Q: What does DFT (PBEsol) give for Mn3PbGe2 [P6/mmm]?
A: The formation energy is -0.02 eV per atom.

Q: What does DFT (r2SCAN) give for Tl3NbO4 [I-42m]?
A: The formation energy is -1.67 eV per atom.